Sc2Au6Zn (space group P42/mnm, No. 136) was studied in r²SCAN, where its interband ε2 (0.5 eV) equals 77, its interband ε2 (0.75 eV) equals 76, its interband ε2 (1 eV) equals 52, its interband ε2 (1.25 eV) equals 39, its interband ε2 (1.5 eV) equals 26 and its interband ε2 (2 eV) equals 14.
Within r²SCAN, TiNb2Ge6 (space group C222, No. 21) is found to have an interband ε2 (0.5 eV) of 39, an interband ε2 (0.75 eV) of 31, an interband ε2 (1 eV) of 26, an interband ε2 (1.25 eV) of 24, an interband ε2 (1.5 eV) of 24 and an interband ε2 (2 eV) of 34.
Within r²SCAN, ScCoGe (space group P4/nmm, No. 129) is found to have an interband ε2 (3 eV) of 12 and an interband ε2 (5 eV) of 8.8.
Within r²SCAN, UCoGe (space group P63/mmc, No. 194) is found to have an interband ε2 (0.5 eV) of 19, an interband ε2 (0.75 eV) of 20, an interband ε2 (1 eV) of 34, an interband ε2 (1.25 eV) of 34, an interband ε2 (1.5 eV) of 27 and an interband ε2 (2 eV) of 28.
La2Pd2Bi (space group P4/mbm, No. 127) was studied in r2SCAN+rVV10, where its interband ε2 (0.5 eV) equals 38, its interband ε2 (0.75 eV) equals 24, its interband ε2 (1 eV) equals 30, its interband ε2 (1.25 eV) equals 28, its interband ε2 (1.5 eV) equals 22 and its interband ε2 (2 eV) equals 15.
Within r2SCAN+rVV10, Y2AlTe (space group Cmcm, No. 63) is found to have an interband ε2 (0.5 eV) of 27, an interband ε2 (0.75 eV) of 21, an interband ε2 (1 eV) of 19, an interband ε2 (1.25 eV) of 17, an interband ε2 (1.5 eV) of 14 and an interband ε2 (2 eV) of 11.
Within r²SCAN, TiCuGa (space group P63/mmc, No. 194) is found to have an interband ε2 (3 eV) of 11 and an interband ε2 (5 eV) of 18.
Within r²SCAN, Sc3Zr2Bi3 (space group P63/mcm, No. 193) is found to have an interband ε2 (0.5 eV) of 37, an interband ε2 (0.75 eV) of 28, an interband ε2 (1 eV) of 32, an interband ε2 (1.25 eV) of 24, an interband ε2 (1.5 eV) of 16 and an interband ε2 (2 eV) of 13.
Within r²SCAN, Ba3Mg3Al8 (space group Immm, No. 71) is found to have an interband ε2 (3 eV) of 15 and an interband ε2 (5 eV) of 3.4.
Hg3SnH4 (space group P-1, No. 2) was studied in r²SCAN, where its interband ε2 (3 eV) equals 6.0 and its interband ε2 (5 eV) equals 2.2.
Within r²SCAN, ScPdCu (space group Cmcm) is found to have an interband ε2 (0.5 eV) of 95, an interband ε2 (0.75 eV) of 42, an interband ε2 (1 eV) of 22, an interband ε2 (1.25 eV) of 17, an interband ε2 (1.5 eV) of 14 and an interband ε2 (2 eV) of 11.
Mg2Zr3Pd3 (space group P63/mcm) was studied in r²SCAN, where its interband ε2 (0.5 eV) equals 71, its interband ε2 (0.75 eV) equals 59, its interband ε2 (1 eV) equals 43, its interband ε2 (1.25 eV) equals 32, its interband ε2 (1.5 eV) equals 27 and its interband ε2 (2 eV) equals 21.